orthorhombic Ni₂GeSi (Pmm2, no. 25), +2% uniaxial strain along [100]; PBEsol; density of states within about 0.2 eV of the Fermi level 0.321 states/eV per atom; mean Fermi velocity 5.719 10⁵ m/s
MnP-type PdSn; r2SCAN+rVV10; density of states within about 0.2 eV of the Fermi level 0.236 states/eV per atom
tetragonal lutetium nickel borocarbide (LuNi₂B₂C) (I4/mmm, no. 139); PW91 (remark: doubtful: the average over energy may be far from the value at the Fermi level itself, and can even change the other way); density of states within about 0.2 eV of the Fermi level 0.506 states/eV per atom
monoclinic Cu₂Ni₃Sn₂ (Cm, no. 8); LDA; density of states within about 0.2 eV of the Fermi level 0.623 states/eV per atom
tetragonal SnSiTe (P4/nmm, no. 129); rVV10; density of states within about 0.2 eV of the Fermi level 0.478 states/eV per atom
orthorhombic BaZrTe₆ (Amm2, no. 38), +0.75% biaxial strain in the (001) plane; PBE+D3(BJ) (remark: doubtful); density of states within about 0.2 eV of the Fermi level 0.377 states/eV per atom
tetragonal SmNiFeGa₂ (I-4m2, no. 119); PBEsol (remark: not the ground state); density of states within about 0.2 eV of the Fermi level 2.415 states/eV per atom; spin polarisation near the Fermi level 48.84 %; largest spin moment on one atom 5.353 μB
trigonal MgAl₂CGe (P3m1, no. 156), -1.2% uniaxial strain along [0001]; WC; density of states within about 0.2 eV of the Fermi level 0.155 states/eV per atom
hexagonal ScCo₃P₂ (P6/mmm, no. 191); PBE; density of states within about 0.2 eV of the Fermi level 0.639 states/eV per atom; spin polarisation near the Fermi level 13.86 %; largest spin moment on one atom 0.052 μB
hexagonal SrZn₅ (P6/mmm, no. 191); PBEsol; density of states within about 0.2 eV of the Fermi level 0.374 states/eV per atom
trigonal VSnSe₄ (P-3m1, no. 164), +1.5% uniaxial strain along [11-20]; r²SCAN; density of states within about 0.2 eV of the Fermi level 0.313 states/eV per atom; spin polarisation near the Fermi level 58.04 %; largest spin moment on one atom 1.533 μB
NbMoS3Se (P3m1); LDA; density of states within about 0.2 eV of the Fermi level 0.456 states/eV per atom
orthorhombic CaAgO₂ (Cmme, no. 67), -1.2% uniaxial strain along [001]; PBEsol; density of states within about 0.2 eV of the Fermi level 0.189 states/eV per atom; energy relative to the unstrained cell 0.793 meV/atom; uniaxial stress, positive in tension -1.379 GPa
rhombohedral HfWC₂ (R-3m, no. 166); r²SCAN; density of states within about 0.2 eV of the Fermi level 0.262 states/eV per atom; mean Fermi velocity 6.418 10⁵ m/s
monoclinic MnVO₂S₂ (Pm, no. 6); PBE; density of states within about 0.2 eV of the Fermi level 0.486 states/eV per atom; spin polarisation near the Fermi level 9.52 %; largest spin moment on one atom 2.519 μB
trigonal HfMoN₂ (P-3m1, no. 164); rSCAN (remark: doubtful); density of states within about 0.2 eV of the Fermi level 0.273 states/eV per atom